Calculated properties

a film of cubic GeTe(100) on InSe(0001) (P-6m2), coincidence cell 2 was studied in r²SCAN+rVV10 with HSE06 band edges, where its barrier height for holes going from GeTe to InSe equals 1.34 eV and its barrier height for electrons going from InSe to GeTe equals 0.520 eV.
Within r²SCAN+rVV10 with HSE06 band edges, monolayer SrFI stacked on monolayer PtSTe is found to have a barrier height for electrons going from PtSTe to SrFI of 1.90 eV.
Within r²SCAN+rVV10 with HSE06 band edges, F-43m BAs(110) on Aea2 Si2CN4(100) is found to have a barrier height for holes going from BAs to Si2CN4 of 2.48 eV and a barrier height for electrons going from Si2CN4 to BAs of -1.53 eV.
Within r²SCAN+rVV10, a film of OsAs2(010) on YTaO4(001) is found to have a work of interfacial separation of 0.656 J/m^2, a smallest cross-interface atomic separation of 2.16 Å and an interface dipole potential step ΔV of 0.486 eV.
a film of Ru(0001) on Co2MnSi(111) was studied in r²SCAN+rVV10, where its work of interfacial separation equals 4.50 J/m^2, its smallest cross-interface atomic separation equals 2.30 Å and its Φ(Ru) − Φ(Co2MnSi) equals 0.0721 eV.
a film of ThTe(100) on SrBi2Ta2O9(100) was studied in r²SCAN+rVV10, where its smallest cross-interface atomic separation equals 2.17 Å and its interface dipole potential step ΔV equals 1.40 eV.
monolayer CF stacked on monolayer ZrSSe was studied in r²SCAN+rVV10, where its interlayer binding energy equals 12.8 meV/Å², its interlayer separation equals 3.12 Å and its potential step due to the interface dipole equals -0.0667 eV.
a film of B(10-11) on CaMg2As2(0001) was studied in r²SCAN+rVV10, where its work of interfacial separation equals 1.83 J/m^2, its smallest cross-interface atomic separation equals 2.17 Å and its interface dipole potential step ΔV equals 1.75 eV.
Within r²SCAN+rVV10, a film of PtCoO2(0001) on Pt(111) is found to have a work of interfacial separation of 5.24 J/m^2, a smallest cross-interface atomic separation of 2.78 Å and a Φ(PtCoO2) − Φ(Pt) of -0.460 eV.
Within r²SCAN+rVV10, a film of AlF3(10-14) on PbZrO3(100) is found to have a work of interfacial separation of 0.974 J/m^2, a smallest cross-interface atomic separation of 1.83 Å and an interface dipole potential step ΔV of 2.12 eV.
Within r²SCAN+rVV10, a film of TaN(10-10) (P-6m2) on KAs(001) is found to have a smallest cross-interface atomic separation of 2.96 Å and an interface dipole potential step ΔV of 3.35 eV.
BZT (Ta2ZnBa3O9) was studied in r2SCAN meta-GGA, where its shear modulus G equals 74 GPa and its E equals 190 GPa.
a film of CuFeO2(01-12) on AgCoO2(10-10) was studied in r²SCAN+rVV10, where its work of interfacial separation equals 1.42 J/m^2, its smallest cross-interface atomic separation equals 2.02 Å and its interface dipole potential step ΔV equals 0.254 eV.
a film of cubic ZnS(110) on BaSrTi2O6(110) [perovskite (100)], coincidence cell 2 was studied in r²SCAN+rVV10, where its work of interfacial separation equals 0.593 J/m^2, its smallest cross-interface atomic separation equals 2.04 Å and its interface dipole potential step ΔV equals 1.18 eV.
P63/mmc Ru(10-10) on P4/nmm NaMgAs(001) was studied in r²SCAN+rVV10, where its smallest cross-interface atomic separation equals 2.64 Å and its interface dipole potential step ΔV equals 3.41 eV.
a film of GaSe(0001) (P6_3/mmc) on CeO2(111) was studied in r²SCAN+rVV10 with HSE06 band edges, where its barrier height for holes going from GaSe to CeO2 equals 1.33 eV and its barrier height for electrons going from CeO2 to GaSe equals -0.352 eV.
Within r²SCAN+rVV10, P42/mnm IrO2(100) on Fm-3m CeO2(110) (remark: this method failed a lab check: work of separation) is found to have a work of interfacial separation of 1.51 J/m^2.
Within r²SCAN+rVV10, Pm-3m NbIr3(100) on P-3m1 ZrSe2(0001) (remark: this method failed a lab check: work of separation) is found to have a work of interfacial separation of 1.67 J/m^2.
HfCs2Te3O12 (R-3m) was studied in r2SCAN meta-GGA, where its K0 equals 124 GPa.
the In0.3125Al0.3125Ga0.375N/GaN interface, coherently strained to (0001)-oriented ZnO was studied in HSE06 + spin-orbit coupling, where its theoretical bandgap of GaN equals 3.04 eV.
Within r²SCAN+rVV10, a film of WB2(0001) on Ti3O(0001) is found to have a work of interfacial separation of 7.65 J/m^2, a smallest cross-interface atomic separation of 2.32 Å and a Φ(WB2) − Φ(Ti3O) of 1.76 eV.
a film of Sc2S3(001) on Gd3NbO7(100) was studied in r²SCAN+rVV10, where its work of interfacial separation equals 2.21 J/m^2, its smallest cross-interface atomic separation equals 2.02 Å and its interface dipole potential step ΔV equals 3.22 eV.
Within r²SCAN+rVV10, Pm-3m TaIr3(110) on Cmcm Gd3NbO7(100), fit 2 (remark: this method failed a lab check: work of separation) is found to have a work of interfacial separation of 2.35 J/m^2.
Within r2SCAN meta-GGA, a Cd4OS3(110) slab (P-43m) is found to have a surface energy γ of 0.46 J/m^2.
Within r²SCAN+rVV10 with HSE06 band edges, a Ti2N(210) contact to cubic ZnS(110) (remark: this method failed a lab check: a barrier's change between two metals on one substrate) is found to have a Schottky barrier to the conduction band of 1.42 eV and a Schottky barrier to the valence band of 1.98 eV.
a film of CsS(101) on Sr2In2O5(100) was studied in r²SCAN+rVV10, where its smallest cross-interface atomic separation equals 2.36 Å.
a film of trigonal Si3N4(10-10) on Ba2NF(10-14) was studied in r²SCAN+rVV10 with HSE06 band edges, where its barrier height for holes going from Si3N4 to Ba2NF equals -1.25 eV and its barrier height for electrons going from Ba2NF to Si3N4 equals 3.05 eV.
a film of cubic CdSe(111)A on WS2(0001) was studied in r²SCAN+rVV10, where its work of interfacial separation equals 0.344 J/m^2, its smallest cross-interface atomic separation equals 3.23 Å and its interface dipole potential step ΔV equals 0.272 eV.
Within r²SCAN+rVV10, P-31m CdAs2O6(10-12) on Pnma Mg2SiO4(010) is found to have a work of interfacial separation of 1.79 J/m^2, a smallest cross-interface atomic separation of 1.77 Å and an interface dipole potential step ΔV of 1.44 eV.
a film of Ta2Si(211) on ZnTe(100) was studied in r²SCAN+rVV10, where its smallest cross-interface atomic separation equals 2.53 Å and its interface dipole potential step ΔV equals -1.39 eV.
the InGaAs (In content 93.75%)/InAlAs (In content 81.25%) interface, coherently strained to (001)-oriented InP was studied in HSE06 + spin-orbit coupling, where its barrier height for electrons going from In0.9375Ga0.0625As to In0.8125Al0.1875As equals 0.266 eV, its barrier height for holes going from In0.9375Ga0.0625As to In0.8125Al0.1875As equals 0.139 eV, its theoretical bandgap of In0.9375Ga0.0625As equals 0.346 eV and its theoretical bandgap of In0.8125Al0.1875As equals 0.751 eV.
ZrSeS on Mo0.75W0.25Te2 was studied in r²SCAN+rVV10 with HSE06 band edges (remark: unreliable, as it has next to no gap), where its barrier height for electrons going from Mo0.75W0.25Te2 to ZrSeS equals -1.07 eV.